First-principles data

formula; system; functional; remark; IIR per cell (E ⊥ surface) [km/mol]
amorphous SiO2 with 4.1 OH per nm²; "band of the Si-O stretch of O bonded to Hf and Si (mixed with the antisymmetric Hf-O stretch of O bonded to Hf and Si; the 2nd highest in wavenumber of 3 such; one mode per cell) at the reacting site after the step O-H* + (O)2HfCl2* → (O)3HfCl* + HCl (earlier: HfCl4 binds at O-H and loses Cl as HCl, then the grafted group loses Cl as HCl to another O-H), 1.5 nm² cell"; GGA-PBEsol; "not checked against measurements; one small patch, and a learned potential made the glass; the product may have lower forms"; 7.4
p(2×2) asymmetric-dimer phase of bare Si(100); "band of the antisymmetric C-H stretch of CH3 bonded to N (the lower in wavenumber of 2 such; one mode per cell) at the reacting site after the step Hf(NEtMe)4 → Hf(NEtMe)3* + NEtMe*, cell covering 1.2 square nanometres"; GGA-PBEsol; "not checked against measurements; the product may have lower forms"; 4.3